Simulation summary

Crystal  Case  Theory  Remark  top-minus-bottom electron barrier asymmetry at D = 0, expressed as a voltage [V]
short-circuited TiN(111)/Pca2_1-Hf<sub>0.5</sub>Zr<sub>0.5</sub>O<sub>2</sub>(001)/TiN(111) heterostructure with each electrode terminated by its Ti plane  8 cation planes thick, ordered alloy, rock-salt TiN strained to fit the film, abrupt single-domain model, polarization counted from cubic fluorite, with Ta in place of all the outermost cations and 1/2 O added for each outermost cation at its top interface  LDA on r2SCAN+rVV10 geometries  not checked against measurements; such voltages were far off in lab checks, mostly with the wrong sign  0.59
Rh(111)/Pca2_1-Hf<sub>0.5</sub>Zr<sub>0.5</sub>O<sub>2</sub>(111)/Rh(111) junction in short circuit  6 cation planes thick, ordered alloy, fcc Rh strained to fit the film, abrupt single-domain model, polarization counted from cubic fluorite, with 1/2 N added for each outermost cation at its top interface  PBEsol on r2SCAN+rVV10 geometries  not checked against measurements; such voltages were far off in lab checks, mostly with the wrong sign  0.34
shorted capacitor of wurtzite Al0.67Sc0.33N (0001) on Pt(111) and under Hf-ended HfN(111)  8 cation planes thick, ordered alloy with zigzag chains of the rarer cation, fcc Pt and rock-salt HfN strained to fit the film, abrupt single-domain model  TASK on r2SCAN+rVV10 geometries  not checked against measurements; such voltages were far off in lab checks, mostly with the wrong sign  -1.53
Pca2_1 Hf<sub>0.5</sub>Zr<sub>0.5</sub>O<sub>2</sub>(001) ferroelectric capacitor with Si-terminated CoSi<sub>2</sub>(001) electrodes under short-circuit boundary conditions  8 cation planes thick, ordered alloy, fluorite-type CoSi2 strained to fit the film, abrupt single-domain model, polarization counted from cubic fluorite, with 1/2 F added for each outermost cation at its top interface  LDA on r2SCAN+rVV10 geometries  not checked against measurements; the electrode is strained by up to 5.1%; an electrode reconstructed; such voltages were far off in lab checks, mostly with the wrong sign  -0.01
wurtzite AlN(0001) thin-film capacitor with its top and bottom Pt(111) electrodes shorted together  8 cation planes thick, fcc Pt strained to fit the film, abrupt single-domain model, with 1/3 H added for each outermost cation at its top interface  PBEsol on r2SCAN+rVV10 geometries  not checked against measurements; an electrode reconstructed; such voltages were far off in lab checks, mostly with the wrong sign  -0.10